{"formula": "BiNbO4", "sg": "C2/c", "case": "holes", "xc": "HSE06+SOC", "Seebeck coefficient at 600 K and a carrier concentration of 1e+18 cm⁻³ [μV K⁻¹]": 683, "Seebeck coefficient at 600 K and a carrier concentration of 1e+19 cm⁻³ [μV K⁻¹]": 485, "Seebeck coefficient at 600 K and a carrier concentration of 1e+20 cm⁻³ [μV K⁻¹]": 291, "Seebeck coefficient at 600 K and a carrier concentration of 1e+21 cm⁻³ [μV K⁻¹]": 113}
{"formula": "CaPbO3", "sg": "Pnma, #62", "case": "holes", "xc": "r²SCAN+SOC", "remark": "The undoped crystal's own electrons and holes change the coefficient by 10 μV/K or more up to 10¹⁸ per cm³ at 900 K, and the second set's often at heavier doping and lower temperature too. Those values hang on the gap, and on giving electrons and holes the same relaxation time. r2SCAN usually makes a gap too narrow. HSE06 gives these bands a gap of 1.70 eV", "Seebeck coefficient at 600 K and a carrier concentration of 1e+18 cm⁻³ [μV K⁻¹]": 754, "Seebeck coefficient at 600 K and a carrier concentration of 1e+19 cm⁻³ [μV K⁻¹]": 556, "Seebeck coefficient at 600 K and a carrier concentration of 1e+20 cm⁻³ [μV K⁻¹]": 360, "Seebeck coefficient at 600 K and a carrier concentration of 1e+21 cm⁻³ [μV K⁻¹]": 175}
{"formula": "TlSbP2S6", "sg": "P21", "case": "electrons", "xc": "HSE06+SOC", "Seebeck coefficient at 600 K and a carrier concentration of 1e+18 cm⁻³ [μV K⁻¹]": -664, "Seebeck coefficient at 600 K and a carrier concentration of 1e+19 cm⁻³ [μV K⁻¹]": -467, "Seebeck coefficient at 600 K and a carrier concentration of 1e+20 cm⁻³ [μV K⁻¹]": -276, "Seebeck coefficient at 600 K and a carrier concentration of 1e+21 cm⁻³ [μV K⁻¹]": -111}
{"formula": "SrNb8O14", "sg": "Pbam, #55", "case": "electrons", "xc": "HSE06+SOC", "Seebeck coefficient at 600 K and a carrier concentration of 1e+18 cm⁻³ [μV K⁻¹]": -619, "Seebeck coefficient at 600 K and a carrier concentration of 1e+19 cm⁻³ [μV K⁻¹]": -423, "Seebeck coefficient at 600 K and a carrier concentration of 1e+20 cm⁻³ [μV K⁻¹]": -230, "Seebeck coefficient at 600 K and a carrier concentration of 1e+21 cm⁻³ [μV K⁻¹]": -72}
{"formula": "C12H21N2NaS", "sg": "P-1, #2", "case": "electrons", "xc": "HSE06+SOC", "remark": "The electrons are so heavy that they may hop rather than move in bands, which the calculation assumes", "Seebeck coefficient at 600 K and a carrier concentration of 1e+18 cm⁻³ [μV K⁻¹]": -742, "Seebeck coefficient at 600 K and a carrier concentration of 1e+19 cm⁻³ [μV K⁻¹]": -544, "Seebeck coefficient at 600 K and a carrier concentration of 1e+20 cm⁻³ [μV K⁻¹]": -345, "Seebeck coefficient at 600 K and a carrier concentration of 1e+21 cm⁻³ [μV K⁻¹]": -144}
{"formula": "double perovskite Ba2YBiO6", "sg": "Fm-3m, #225", "case": "holes", "xc": "r²SCAN+SOC", "Seebeck coefficient at 600 K and a carrier concentration of 1e+18 cm⁻³ [μV K⁻¹]": 817, "Seebeck coefficient at 600 K and a carrier concentration of 1e+19 cm⁻³ [μV K⁻¹]": 619, "Seebeck coefficient at 600 K and a carrier concentration of 1e+20 cm⁻³ [μV K⁻¹]": 421, "Seebeck coefficient at 600 K and a carrier concentration of 1e+21 cm⁻³ [μV K⁻¹]": 224}
{"formula": "arsenopyrite (FeAsS)", "case": "electrons", "xc": "r²SCAN+SOC", "remark": "The undoped crystal's own electrons and holes change the coefficient by 10 μV/K or more up to 10¹⁸ per cm³ at 600 K and up to 10¹⁹ at 900 K, and the second set's often at heavier doping and lower temperature too. Those values hang on the gap, and on giving electrons and holes the same relaxation time. r2SCAN usually makes a gap too narrow", "Seebeck coefficient at 600 K and a carrier concentration of 1e+18 cm⁻³ [μV K⁻¹]": -621, "Seebeck coefficient at 600 K and a carrier concentration of 1e+19 cm⁻³ [μV K⁻¹]": -555, "Seebeck coefficient at 600 K and a carrier concentration of 1e+20 cm⁻³ [μV K⁻¹]": -361, "Seebeck coefficient at 600 K and a carrier concentration of 1e+21 cm⁻³ [μV K⁻¹]": -189}
{"formula": "LiSr2Ge3", "sg": "Fmmm, #69", "case": "electrons", "xc": "r²SCAN+SOC", "remark": "The undoped crystal's own electrons and holes change the coefficient by 10 μV/K or more up to 10²¹ per cm³ at 300 K, up to 10²¹ at 600 K and up to 10²¹ at 900 K, and the second set's often at heavier doping and lower temperature too. Those values hang on the overlap, and on giving electrons and holes the same relaxation time. r2SCAN can close a real gap. HSE06 gives these bands no gap", "Seebeck coefficient at 600 K and a carrier concentration of 1e+18 cm⁻³ [μV K⁻¹]": -19, "Seebeck coefficient at 600 K and a carrier concentration of 1e+19 cm⁻³ [μV K⁻¹]": -20, "Seebeck coefficient at 600 K and a carrier concentration of 1e+20 cm⁻³ [μV K⁻¹]": -23, "Seebeck coefficient at 600 K and a carrier concentration of 1e+21 cm⁻³ [μV K⁻¹]": -43}
{"formula": "Rb2AgAsS4", "sg": "P-1, #2", "case": "electrons", "xc": "r²SCAN+SOC", "Seebeck coefficient at 600 K and a carrier concentration of 1e+18 cm⁻³ [μV K⁻¹]": -573, "Seebeck coefficient at 600 K and a carrier concentration of 1e+19 cm⁻³ [μV K⁻¹]": -377, "Seebeck coefficient at 600 K and a carrier concentration of 1e+20 cm⁻³ [μV K⁻¹]": -202, "Seebeck coefficient at 600 K and a carrier concentration of 1e+21 cm⁻³ [μV K⁻¹]": -80}
{"formula": "Fe3Al2Si3", "sg": "P-1, #2", "case": "electrons", "xc": "r²SCAN+SOC", "remark": "The undoped crystal's own electrons and holes change the coefficient by 10 μV/K or more up to 10¹⁸ per cm³ at 300 K, up to 10²⁰ at 600 K and up to 10²¹ at 900 K, and the second set's often at heavier doping and lower temperature too. Those values, of which some even have their sign reversed, hang on the gap, and on giving electrons and holes the same relaxation time. HSE06 gives these bands a gap of 1.00 eV", "Seebeck coefficient at 600 K and a carrier concentration of 1e+18 cm⁻³ [μV K⁻¹]": 274, "Seebeck coefficient at 600 K and a carrier concentration of 1e+19 cm⁻³ [μV K⁻¹]": 106, "Seebeck coefficient at 600 K and a carrier concentration of 1e+20 cm⁻³ [μV K⁻¹]": -375, "Seebeck coefficient at 600 K and a carrier concentration of 1e+21 cm⁻³ [μV K⁻¹]": -220}
{"formula": "double perovskite Cs2NaBiCl6", "case": "electrons", "xc": "r²SCAN+SOC", "Seebeck coefficient at 600 K and a carrier concentration of 1e+18 cm⁻³ [μV K⁻¹]": -682, "Seebeck coefficient at 600 K and a carrier concentration of 1e+19 cm⁻³ [μV K⁻¹]": -484, "Seebeck coefficient at 600 K and a carrier concentration of 1e+20 cm⁻³ [μV K⁻¹]": -290, "Seebeck coefficient at 600 K and a carrier concentration of 1e+21 cm⁻³ [μV K⁻¹]": -112}
{"formula": "Mg2PN3", "sg": "Cmc21, #36", "case": "holes", "xc": "HSE06+SOC", "Seebeck coefficient at 600 K and a carrier concentration of 1e+18 cm⁻³ [μV K⁻¹]": 691, "Seebeck coefficient at 600 K and a carrier concentration of 1e+19 cm⁻³ [μV K⁻¹]": 493, "Seebeck coefficient at 600 K and a carrier concentration of 1e+20 cm⁻³ [μV K⁻¹]": 298, "Seebeck coefficient at 600 K and a carrier concentration of 1e+21 cm⁻³ [μV K⁻¹]": 129}
{"formula": "TlNdS2", "sg": "R-3m, #166", "case": "electrons", "xc": "r²SCAN+SOC", "Seebeck coefficient at 600 K and a carrier concentration of 1e+18 cm⁻³ [μV K⁻¹]": -723, "Seebeck coefficient at 600 K and a carrier concentration of 1e+19 cm⁻³ [μV K⁻¹]": -525, "Seebeck coefficient at 600 K and a carrier concentration of 1e+20 cm⁻³ [μV K⁻¹]": -328, "Seebeck coefficient at 600 K and a carrier concentration of 1e+21 cm⁻³ [μV K⁻¹]": -139}
{"formula": "BaIn2As2", "sg": "P2/m", "case": "holes", "xc": "HSE06+SOC", "Seebeck coefficient at 600 K and a carrier concentration of 1e+18 cm⁻³ [μV K⁻¹]": 495, "Seebeck coefficient at 600 K and a carrier concentration of 1e+19 cm⁻³ [μV K⁻¹]": 301, "Seebeck coefficient at 600 K and a carrier concentration of 1e+20 cm⁻³ [μV K⁻¹]": 127, "Seebeck coefficient at 600 K and a carrier concentration of 1e+21 cm⁻³ [μV K⁻¹]": 46}
{"formula": "NbOCl3", "sg": "P-421m, #113", "case": "electrons", "xc": "r²SCAN+SOC", "remark": "The electrons are so heavy that they may hop rather than move in bands, which the calculation assumes", "Seebeck coefficient at 600 K and a carrier concentration of 1e+18 cm⁻³ [μV K⁻¹]": -854, "Seebeck coefficient at 600 K and a carrier concentration of 1e+19 cm⁻³ [μV K⁻¹]": -656, "Seebeck coefficient at 600 K and a carrier concentration of 1e+20 cm⁻³ [μV K⁻¹]": -458, "Seebeck coefficient at 600 K and a carrier concentration of 1e+21 cm⁻³ [μV K⁻¹]": -262}
{"formula": "La2CrO6", "sg": "C2/c", "case": "holes", "xc": "r²SCAN+SOC", "Seebeck coefficient at 600 K and a carrier concentration of 1e+18 cm⁻³ [μV K⁻¹]": 831, "Seebeck coefficient at 600 K and a carrier concentration of 1e+19 cm⁻³ [μV K⁻¹]": 632, "Seebeck coefficient at 600 K and a carrier concentration of 1e+20 cm⁻³ [μV K⁻¹]": 434, "Seebeck coefficient at 600 K and a carrier concentration of 1e+21 cm⁻³ [μV K⁻¹]": 235}
{"formula": "tetragonal BiOBr", "sg": "P4/nmm", "case": "electrons", "xc": "r²SCAN+SOC", "Seebeck coefficient at 600 K and a carrier concentration of 1e+18 cm⁻³ [μV K⁻¹]": -518, "Seebeck coefficient at 600 K and a carrier concentration of 1e+19 cm⁻³ [μV K⁻¹]": -322, "Seebeck coefficient at 600 K and a carrier concentration of 1e+20 cm⁻³ [μV K⁻¹]": -149, "Seebeck coefficient at 600 K and a carrier concentration of 1e+21 cm⁻³ [μV K⁻¹]": -40}
{"formula": "MgAsS3", "sg": "C2/m, #12", "case": "holes", "xc": "r²SCAN+SOC", "Seebeck coefficient at 600 K and a carrier concentration of 1e+18 cm⁻³ [μV K⁻¹]": 787, "Seebeck coefficient at 600 K and a carrier concentration of 1e+19 cm⁻³ [μV K⁻¹]": 589, "Seebeck coefficient at 600 K and a carrier concentration of 1e+20 cm⁻³ [μV K⁻¹]": 391, "Seebeck coefficient at 600 K and a carrier concentration of 1e+21 cm⁻³ [μV K⁻¹]": 196}
{"formula": "BaAgP", "sg": "P63/mmc, #194", "case": "holes", "xc": "HSE06+SOC", "Seebeck coefficient at 600 K and a carrier concentration of 1e+18 cm⁻³ [μV K⁻¹]": 479, "Seebeck coefficient at 600 K and a carrier concentration of 1e+19 cm⁻³ [μV K⁻¹]": 285, "Seebeck coefficient at 600 K and a carrier concentration of 1e+20 cm⁻³ [μV K⁻¹]": 115}
{"formula": "SbS2", "sg": "C2/m, #12", "case": "holes", "xc": "r²SCAN+SOC", "Seebeck coefficient at 600 K and a carrier concentration of 1e+18 cm⁻³ [μV K⁻¹]": 619, "Seebeck coefficient at 600 K and a carrier concentration of 1e+19 cm⁻³ [μV K⁻¹]": 422, "Seebeck coefficient at 600 K and a carrier concentration of 1e+20 cm⁻³ [μV K⁻¹]": 237, "Seebeck coefficient at 600 K and a carrier concentration of 1e+21 cm⁻³ [μV K⁻¹]": 100}
{"formula": "Y2SnF8", "sg": "C2/m, #12", "case": "holes", "xc": "HSE06+SOC", "Seebeck coefficient at 600 K and a carrier concentration of 1e+18 cm⁻³ [μV K⁻¹]": 720, "Seebeck coefficient at 600 K and a carrier concentration of 1e+19 cm⁻³ [μV K⁻¹]": 522, "Seebeck coefficient at 600 K and a carrier concentration of 1e+20 cm⁻³ [μV K⁻¹]": 324, "Seebeck coefficient at 600 K and a carrier concentration of 1e+21 cm⁻³ [μV K⁻¹]": 130}
{"formula": "Ba2TiO4", "sg": "I4/mmm, #139", "case": "holes", "xc": "r²SCAN+SOC", "Seebeck coefficient at 600 K and a carrier concentration of 1e+18 cm⁻³ [μV K⁻¹]": 754, "Seebeck coefficient at 600 K and a carrier concentration of 1e+19 cm⁻³ [μV K⁻¹]": 556, "Seebeck coefficient at 600 K and a carrier concentration of 1e+20 cm⁻³ [μV K⁻¹]": 359, "Seebeck coefficient at 600 K and a carrier concentration of 1e+21 cm⁻³ [μV K⁻¹]": 173}
{"formula": "beta-Ca3Al2N4", "case": "electrons", "xc": "r²SCAN+SOC", "Seebeck coefficient at 600 K and a carrier concentration of 1e+18 cm⁻³ [μV K⁻¹]": -623, "Seebeck coefficient at 600 K and a carrier concentration of 1e+19 cm⁻³ [μV K⁻¹]": -425, "Seebeck coefficient at 600 K and a carrier concentration of 1e+20 cm⁻³ [μV K⁻¹]": -232, "Seebeck coefficient at 600 K and a carrier concentration of 1e+21 cm⁻³ [μV K⁻¹]": -78}
{"formula": "Hf2Pd2InBi", "sg": "I-42d, #122", "case": "holes", "xc": "HSE06+SOC", "Seebeck coefficient at 600 K and a carrier concentration of 1e+18 cm⁻³ [μV K⁻¹]": 112, "Seebeck coefficient at 600 K and a carrier concentration of 1e+19 cm⁻³ [μV K⁻¹]": 429, "Seebeck coefficient at 600 K and a carrier concentration of 1e+20 cm⁻³ [μV K⁻¹]": 261, "Seebeck coefficient at 600 K and a carrier concentration of 1e+21 cm⁻³ [μV K⁻¹]": 91}